First-principles data

| Compound | Symmetry | System | Method | Remark | ¹¹⁵In isotropic hyperfine constant [MHz] | b(¹¹⁵In) (A∥ = a + 2b) [MHz] |
|---|---|---|---|---|---|---|
| bixbyite In2O3 | Ia-3 | Mn on In's site, charge 0, spin 2, on the In site with 6 O at a mean 2.19 Å, about C2 symmetry, nucleus: In with 6 O at 2.14 to 2.25 Å, 3.39 Å from the atom with the most spin, mean of 2 alike | DD-PBE0 on HSE06 geometries | the isotropic part lacks core polarization | 7.64 | 0.50 |
| monoclinic InGaZnO₄ | P2/m | Sn incorporated on the Ga sublattice paired with N incorporated on the O sublattice, Ga and Zn ordered in rows, charge +1, spin 1/2, on the O site with 2 Ga and 2 Zn at a mean 2.03 Å, about C1 symmetry, nucleus: In with 6 O at 2.13 to 2.25 Å, 3.31 Å from the atom with the most spin | HSE06 | the isotropic part lacks core polarization | -19.9 | -0.28 |